First-principles data

Crystal  Space group  experimental value  Method  Result
CoMg$_2$Se$_3$  Imm2  -  r2SCAN+rVV10  density ρ 4.65 g/cm^3; formation energy ΔE$_{cp}$ relative to the most competing phases 22 meV atom⁻¹; cohesion energy 3.85 eV per atom
Cu3VO6  P21/c  -  DFT-r2SCAN  density ρ 5.28 g/cm^3; formation energy ΔE$_{cp}$ relative to the most competing phases 14 meV atom⁻¹; cohesion energy 4.68 eV per atom
AlSbO$_3$S  P$\bar{1}$  -  r2SCAN+rVV10  density ρ 3.92 g/cm^3; formation energy ΔE$_{cp}$ relative to the most competing phases 46 meV atom⁻¹; cohesion energy 5.03 eV per atom
Ni$_2$YLaTe$_5$  P1  -  r2SCAN+rVV10  density ρ 6.04 g/cm^3; formation energy ΔE$_{cp}$ relative to the most competing phases 109 meV atom⁻¹; cohesion energy 4.41 eV per atom; total DOS at the Fermi energy 0.20 per eV per atom
W$_2$LaN$_3$  I$\bar{4}$m2  -  DFT-r2SCAN  density ρ 10.50 g/cm^3; formation energy ΔE$_{cp}$ relative to the most competing phases 217 meV atom⁻¹; cohesion energy 6.51 eV per atom; total DOS at the Fermi energy 0.23 per eV per atom
Cu$_3$As$_2$  P2/m  -  r2SCAN+rVV10  density ρ 7.15 g/cm^3; formation energy ΔE$_{cp}$ relative to the most competing phases 38 meV atom⁻¹; cohesion energy 3.67 eV per atom; total DOS at the Fermi energy 0.24 per eV per atom
1T-platinum(IV) selenide  P$\bar{3}$m1  density = 9.53 g/cm³  r2SCAN+rVV10  density ρ 9.23 g/cm^3; cohesion energy 4.28 eV per atom; total DOS at the Fermi energy 0.081 per eV per atom
TiAu$_2$CuSe$_4$  P$\bar{3}$  -  r2SCAN+rVV10  density ρ 6.79 g/cm^3; formation energy ΔE$_{cp}$ relative to the most competing phases 198 meV atom⁻¹; cohesion energy 3.80 eV per atom; total DOS at the Fermi energy 0.61 per eV per atom
Ba3NiTe4  P4/nmm  -  DFT-r2SCAN  density ρ 5.49 g/cm^3; formation energy ΔE$_{cp}$ relative to the most competing phases 51 meV atom⁻¹; cohesion energy 4.07 eV per atom; total DOS at the Fermi energy 0.16 per eV per atom
Sb$_2$As$_2$Te$_3$  R$\bar{3}$m  -  r2SCAN+D4  density ρ 6.43 g/cm^3; formation energy ΔE$_{cp}$ relative to the most competing phases 81 meV atom⁻¹; total DOS at the Fermi energy 0.07 per eV per atom
CoF$_3$ (cobalt(III) fluoride)  C2/c  CoF3 (R-3c): density = 3.89 g/cm³ (293 K)  r2SCAN+U  density ρ 4.01 g/cm^3; formation energy ΔE$_{cp}$ relative to the most competing phases -130 meV atom⁻¹
MoFeF$_6$  P2/m  -  r2SCAN+U  density ρ 3.43 g/cm^3; formation energy ΔE$_{cp}$ relative to the most competing phases 29 meV atom⁻¹
Sn$_2$C  P$\bar{3}$m1  -  DFT-r2SCAN  density ρ 6.60 g/cm^3; formation energy ΔE$_{cp}$ relative to the most competing phases 943 meV atom⁻¹; cohesion energy 3.77 eV per atom; total DOS at the Fermi energy 0.27 per eV per atom
Al$_6$Co$_5$FeAs$_2$  Cm  -  DFT-r2SCAN  density ρ 5.59 g/cm^3; formation energy ΔE$_{cp}$ relative to the most competing phases 202 meV atom⁻¹; cohesion energy 4.29 eV per atom; total DOS at the Fermi energy 0.34 per eV per atom
BiY$_2$Cl  P6$_3$/mmc  -  DFT-r2SCAN  density ρ 6.61 g/cm^3; formation energy ΔE$_{cp}$ relative to the most competing phases 275 meV atom⁻¹; cohesion energy 4.16 eV per atom; total DOS at the Fermi energy 0.36 per eV per atom
Al5B12  P6/mmm  -  DFT-r2SCAN  density ρ 2.97 g/cm^3; cohesion energy 5.48 eV per atom; total DOS at the Fermi energy 0.124 per eV per atom
MgSc2TaS6  F222  -  r2SCAN+rVV10  density ρ 3.99 g/cm^3; formation energy ΔE$_{cp}$ relative to the most competing phases 72 meV atom⁻¹; cohesion energy 5.45 eV per atom; total DOS at the Fermi energy 0.15 per eV per atom
half-Heusler IrTiAs  F$\bar{4}$3m  -  DFT-r2SCAN  density ρ 10.18 g/cm^3; formation energy ΔE$_{cp}$ relative to the most competing phases -85 meV atom⁻¹; cohesion energy 5.86 eV per atom
Al$_3$LuO$_6$  Pna2$_1$  -  DFT-r2SCAN  density ρ 5.64 g/cm^3; formation energy ΔE$_{cp}$ relative to the most competing phases 121 meV atom⁻¹; cohesion energy 6.57 eV per atom
AlPO$_4$ (aluminum orthophosphate)  P4$_2$/m  AlPO4 (phase not stated): density = 2.56 g/cm³ (specific gravity)  DFT-r2SCAN  density ρ 2.13 g/cm^3; formation energy ΔE$_{cp}$ relative to the most competing phases 314 meV atom⁻¹; cohesion energy 5.60 eV per atom
NiBTe$_3$  P$\bar{3}$1m  -  r2SCAN+rVV10  density ρ 6.81 g/cm^3; formation energy ΔE$_{cp}$ relative to the most competing phases 80 meV atom⁻¹; cohesion energy 3.81 eV per atom; total DOS at the Fermi energy 0.22 per eV per atom
Cr4Sb2P3  Pmn21  -  r2SCAN+rVV10  density ρ 5.90 g/cm^3; formation energy ΔE$_{cp}$ relative to the most competing phases 39 meV atom⁻¹; cohesion energy 3.85 eV per atom; total DOS at the Fermi energy 0.17 per eV per atom
Mn4OsIrPd4  Amm2  -  DFT-r2SCAN  density ρ 11.94 g/cm^3; formation energy ΔE$_{cp}$ relative to the most competing phases 283 meV atom⁻¹; cohesion energy 4.63 eV per atom; total DOS at the Fermi energy 0.62 per eV per atom
Mn$_2$GeAs  P$\bar{6}$m2  -  DFT-r2SCAN  density ρ 6.39 g/cm^3; formation energy ΔE$_{cp}$ relative to the most competing phases 14 meV atom⁻¹; cohesion energy 3.60 eV per atom; total DOS at the Fermi energy 0.36 per eV per atom
GeSeS  P-4  GeSeS (β): density = 3.6 g/cm³ (after shock compression)  r2SCAN+rVV10  density ρ 4.05 g/cm^3; formation energy ΔE$_{cp}$ relative to the most competing phases 3 meV atom⁻¹; cohesion energy 3.63 eV per atom
AlCaC$_2$  P$\bar{1}$  -  r2SCAN+rVV10  density ρ 2.88 g/cm^3; formation energy ΔE$_{cp}$ relative to the most competing phases 56 meV atom⁻¹; cohesion energy 5.61 eV per atom; total DOS at the Fermi energy 0.03 per eV per atom
Be$_4$CuO$_5$  P$\bar{4}$m2  -  r2SCAN+U  density ρ 3.94 g/cm^3; formation energy ΔE$_{cp}$ relative to the most competing phases 22 meV atom⁻¹
TiZr$_2$N$_4$  Pnma  -  DFT-r2SCAN  density ρ 6.22 g/cm^3; formation energy ΔE$_{cp}$ relative to the most competing phases 39 meV atom⁻¹; cohesion energy 6.77 eV per atom
famatinite (Cu$_3$SbS$_4$)  -  density = 4.635 g/cm³ (famatinite, 300 K)  r2SCAN+rVV10  density ρ 4.78 g/cm^3; cohesion energy 3.75 eV per atom; total DOS at the Fermi energy 0.124 per eV per atom
CuCaLi$_3$Te$_3$  P2$_1$/m  -  r2SCAN+rVV10  density ρ 4.43 g/cm^3; formation energy ΔE$_{cp}$ relative to the most competing phases 40 meV atom⁻¹; cohesion energy 3.46 eV per atom
CrMg$_5$As$_4$  P$\bar{3}$m1  -  r2SCAN+rVV10  density ρ 3.82 g/cm^3; formation energy ΔE$_{cp}$ relative to the most competing phases 291 meV atom⁻¹; cohesion energy 2.92 eV per atom; total DOS at the Fermi energy 0.30 per eV per atom
GeIrF$_8$  Cc  -  r2SCAN+rVV10  density ρ 5.78 g/cm^3; formation energy ΔE$_{cp}$ relative to the most competing phases 5 meV atom⁻¹; cohesion energy 3.96 eV per atom